We ran transition-state theory with Eckart tunneling on CCSD(T)//ωB97X-D3(BJ) on the oxidative addition reaction Co(CO)3 + NH3 → CoH(NH2)(CO)3 in the gas phase (remark: the same calculation in ωB97M-V missed its lab check on rates; a large T1 diagnostic; may be far slower at low pressure; its basis overbinds saddles with such heavy atoms, so the barrier is probably too low) and found that its log10 of the rate constant in cm³ molecule⁻¹ s⁻¹ (100 °C, high-pressure limit) is -20.9, its log10 of the rate constant in cm³ molecule⁻¹ s⁻¹ (200 °C, high-pressure limit) is -19.2, its log10 of the rate constant in cm³ molecule⁻¹ s⁻¹ (300 °C, high-pressure limit) is -18.0 and its log10 of the rate constant in cm³ molecule⁻¹ s⁻¹ (400 °C, high-pressure limit) is -17.2.
We ran transition-state theory with Eckart tunneling on PBE0-D3(BJ)//ωB97X-D3(BJ) on the gas-phase ligand exchange IrCp(CO)2 + Al(CH3)3 → Ir(CH3)(CO)2 + Al(CH3)2Cp (remark: not checked against measurements; one step's saddle wasn't found in DFT) and found that its log10 of the rate constant in cm³ molecule⁻¹ s⁻¹ (100 °C, high-pressure limit) is -31.0, its log10 of the rate constant in cm³ molecule⁻¹ s⁻¹ (200 °C, high-pressure limit) is -26.8, its log10 of the rate constant in cm³ molecule⁻¹ s⁻¹ (300 °C, high-pressure limit) is -24.6 and its log10 of the rate constant in cm³ molecule⁻¹ s⁻¹ (400 °C, high-pressure limit) is -23.1.
We ran transition-state theory with Eckart tunneling on PBE0-D3(BJ)//ωB97X-D3(BJ) on the gas-phase protolysis Rh(Me-amd)(CO)2 + HCl → RhCl(CO)2 + HMe-amd (HMe-amd: N,N'-dimethylacetamidine, Me-amd: N,N'-dimethylacetamidinate) (remark: the same calculation in ωB97M-V missed its lab check on rates; overstated, as the saddle lies below the reactants; the pair may be trapped as a complex) and found that its log10 of the rate constant in cm³ molecule⁻¹ s⁻¹ (100 °C, high-pressure limit) is -13.3, its log10 of the rate constant in cm³ molecule⁻¹ s⁻¹ (200 °C, high-pressure limit) is -12.0, its log10 of the rate constant in cm³ molecule⁻¹ s⁻¹ (300 °C, high-pressure limit) is -12.0 and its log10 of the rate constant in cm³ molecule⁻¹ s⁻¹ (400 °C, high-pressure limit) is -12.2.
We ran transition-state theory with Eckart tunneling on r2SCAN-D4//ωB97X-D3(BJ) on the gas-phase reaction Hf(CH3)2Cp2 + Si(OH)2(OSiH3)2 → Hf(OSi(OH)(OSiH3)2)(CH3)Cp2 + CH4 (second reactant: a molecular model of a geminal silanol; surface modeled: silica) (remark: not checked against measurements) and found that its log10 of the rate constant in cm³ molecule⁻¹ s⁻¹ (100 °C, high-pressure limit) is -17.8, its log10 of the rate constant in cm³ molecule⁻¹ s⁻¹ (200 °C, high-pressure limit) is -17.9, its log10 of the rate constant in cm³ molecule⁻¹ s⁻¹ (300 °C, high-pressure limit) is -18.0 and its log10 of the rate constant in cm³ molecule⁻¹ s⁻¹ (400 °C, high-pressure limit) is -18.0.
We ran transition-state theory with Eckart tunneling on CCSD(T)//ωB97X-D3(BJ) on gas-phase silyl group transfer between SiBr4 and Si2H6 producing SiH3SiBr3 and SiH3Br (remark: not checked against measurements; its basis overbinds saddles with such heavy atoms, so the barrier is probably too low) and found that its log10 of the rate constant in cm³ molecule⁻¹ s⁻¹ (100 °C, high-pressure limit) is -52.1, its log10 of the rate constant in cm³ molecule⁻¹ s⁻¹ (200 °C, high-pressure limit) is -44.1, its log10 of the rate constant in cm³ molecule⁻¹ s⁻¹ (300 °C, high-pressure limit) is -38.8 and its log10 of the rate constant in cm³ molecule⁻¹ s⁻¹ (400 °C, high-pressure limit) is -35.0.
We ran transition-state theory with Eckart tunneling on PBE0-D3(BJ)//ωB97X-D3(BJ) on the gas-phase reaction Si(CH3)3(N(CH3)2) + Si(OH)(CH3)(OSiH3)2 → Si(CH3)(OSiH3)2(OSi(CH3)3) + HN(CH3)2 (second reactant: a molecular model of a silanol beside a methyl; surface modeled: a low-k organosilicate) (remark: not checked against measurements; part of the path wasn't followed, so the barrier may be higher) and found that its log10 of the rate constant in cm³ molecule⁻¹ s⁻¹ (100 °C, high-pressure limit) is -21.6, its log10 of the rate constant in cm³ molecule⁻¹ s⁻¹ (200 °C, high-pressure limit) is -20.8, its log10 of the rate constant in cm³ molecule⁻¹ s⁻¹ (300 °C, high-pressure limit) is -20.3 and its log10 of the rate constant in cm³ molecule⁻¹ s⁻¹ (400 °C, high-pressure limit) is -19.9.
When the gas-phase reaction MoCp2 + Si(NH2)4 → MoH(NHSi(NH2)3)Cp2 (second reactant: a molecular model of an amino group; surface modeled: silicon nitride) is calculated with transition-state theory with Eckart tunneling on ωB97M-V//ωB97X-D3(BJ) (remark: not checked against measurements; needs a change of spin, so may be far slower), the log10 of the rate constant in cm³ molecule⁻¹ s⁻¹ (100 °C, singlet path, high-pressure limit) is -25.0, the log10 of the rate constant in cm³ molecule⁻¹ s⁻¹ (200 °C, singlet path, high-pressure limit) is -23.1, the log10 of the rate constant in cm³ molecule⁻¹ s⁻¹ (300 °C, singlet path, high-pressure limit) is -21.9 and the log10 of the rate constant in cm³ molecule⁻¹ s⁻¹ (400 °C, singlet path, high-pressure limit) is -20.9.
When the gas-phase protolysis IrCp(CO)2 + HCl → IrCl(CO)2 + CpH is calculated with transition-state theory with Eckart tunneling on r2SCAN-D4//ωB97X-D3(BJ) (remark: the same calculation in ωB97M-V missed its lab check on rates; a lower saddle may exist), the log10 of the rate constant in cm³ molecule⁻¹ s⁻¹ (100 °C, high-pressure limit) is -28.9, the log10 of the rate constant in cm³ molecule⁻¹ s⁻¹ (200 °C, high-pressure limit) is -25.7, the log10 of the rate constant in cm³ molecule⁻¹ s⁻¹ (300 °C, high-pressure limit) is -23.5 and the log10 of the rate constant in cm³ molecule⁻¹ s⁻¹ (400 °C, high-pressure limit) is -22.0.
When the gas-phase formation of Ni(CH2CHCH2)Cl and CH3CHCH2 from Ni(CH2CHCH2)2 and HCl by protonolysis is calculated with transition-state theory with Eckart tunneling on PBE0-D3(BJ)//ωB97X-D3(BJ) (remark: the same calculation in ωB97M-V missed its lab check on rates), the log10 of the rate constant in cm³ molecule⁻¹ s⁻¹ (100 °C, high-pressure limit) is -16.9, the log10 of the rate constant in cm³ molecule⁻¹ s⁻¹ (200 °C, high-pressure limit) is -16.1, the log10 of the rate constant in cm³ molecule⁻¹ s⁻¹ (300 °C, high-pressure limit) is -15.5 and the log10 of the rate constant in cm³ molecule⁻¹ s⁻¹ (400 °C, high-pressure limit) is -15.0.
When the gas-phase oxidative addition Rh(C2H4)2(acac) + NH3 → RhH(C2H4)2(acac)(NH2) (acac: acetylacetonate) is calculated with transition-state theory with Eckart tunneling on ωB97M-V//ωB97X-D3(BJ) (remark: this method missed its lab check on rates; may be far slower at low pressure), the log10 of the rate constant in cm³ molecule⁻¹ s⁻¹ (100 °C, high-pressure limit) is -35.5, the log10 of the rate constant in cm³ molecule⁻¹ s⁻¹ (200 °C, high-pressure limit) is -30.7, the log10 of the rate constant in cm³ molecule⁻¹ s⁻¹ (300 °C, high-pressure limit) is -27.6 and the log10 of the rate constant in cm³ molecule⁻¹ s⁻¹ (400 °C, high-pressure limit) is -25.3.
We ran transition-state theory with Eckart tunneling on r2SCAN-D4//ωB97X-D3(BJ) on the gas-phase reaction Co(acac)2 + AlH3 → CoH(acac) + AlH2(acac) (acac: acetylacetonate) (remark: not checked against measurements; in ωB97M-V at 300 °C it's limited by collisions, so only an upper bound; one step's saddle wasn't found in DFT; overstated, as the saddle lies below the reactants) and found that its log10 of the rate constant in cm³ molecule⁻¹ s⁻¹ (100 °C, high-pressure limit) is -9.4, its log10 of the rate constant in cm³ molecule⁻¹ s⁻¹ (200 °C, high-pressure limit) is -9.3, its log10 of the rate constant in cm³ molecule⁻¹ s⁻¹ (300 °C, high-pressure limit) is -9.3 and its log10 of the rate constant in cm³ molecule⁻¹ s⁻¹ (400 °C, high-pressure limit) is -9.2.
We ran transition-state theory with Eckart tunneling on ωB97M-V//ωB97X-D3(BJ) on Nb((CH3)3CN)(N(CH3)2)3 + H2O → Nb((CH3)3CNH)(N(CH3)2)3(OH) (addition, gas phase) (remark: not checked against measurements; may be far slower at low pressure) and found that its log10 of the rate constant in cm³ molecule⁻¹ s⁻¹ (100 °C, high-pressure limit) is -17.5, its log10 of the rate constant in cm³ molecule⁻¹ s⁻¹ (200 °C, high-pressure limit) is -16.7, its log10 of the rate constant in cm³ molecule⁻¹ s⁻¹ (300 °C, high-pressure limit) is -16.1 and its log10 of the rate constant in cm³ molecule⁻¹ s⁻¹ (400 °C, high-pressure limit) is -15.6.